At the r²SCAN level, Mg4Pd2PtAu (R-3m) shows a plasma frequency of 7.35 eV, a rms Fermi velocity of 10.1 ×10⁵ m/s, a resistivity times mean free path of 9.48 ×10⁻¹⁶ Ω m², a lowest plasma frequency of 7.25 eV, a highest plasma frequency of 7.40 eV and a resistivity times mean free path along best axis of 9.37 ×10⁻¹⁶ Ω m².